Calculated properties

[r²SCAN with independent particles and HSE06's gap, at long wavelengths] BaSb2O6 [P-31m], gap: HSE06, wavelength: 589, thickness: 500: long-wave refractive index by independent particles = 1.78, long-wave birefringence by independent particles = 0.029